First-principles data

filled skutterudite LaRu<sub>4</sub>As<sub>12</sub> by rSCAN (remark: doubtful: it includes the strain energy of another functional's geometry) -> formation energy per atom -0.55 eV atom⁻¹
orthorhombic CaI<sub>2</sub> (space group Pnnm) by r2SCAN meta-GGA (remark: doubtful: it includes the strain energy of another functional's geometry) -> formation energy per atom -1.98 eV atom⁻¹; vs observed: CaI2 (P-3m1): formation enthalpy = -537 kJ/mol (298 K)
monoclinic AsInP<sub>2</sub> (space group Cm) by PET-OMat-S (machine-learned potential) -> formation energy per atom 0.09 eV atom⁻¹
tetragonal FeNi<sub>3</sub>GaAl<sub>3</sub> (space group P4mm) by SCAN (remark: doubtful: it includes the strain energy of another functional's geometry) -> formation energy per atom -0.54 eV atom⁻¹
tetragonal LaAuSi (space group I4<sub>1</sub>md) by DFT (PBE) -> formation energy per atom -0.85 eV atom⁻¹
hexagonal Cu<sub>2</sub>OSe (space group P-6m2) by DFT (PBEsol) -> formation energy per atom -0.09 eV atom⁻¹
rhombohedral HfSiCSn (space group R3m) by SevenNet-0 (machine-learned potential) (remark: doubtful: it includes the strain energy of another functional's geometry) -> formation energy per atom 0.31 eV atom⁻¹
SbPbPO6 (space group P312) by MACE-MPA-0 (machine-learned potential) -> formation energy per atom -1.73 eV atom⁻¹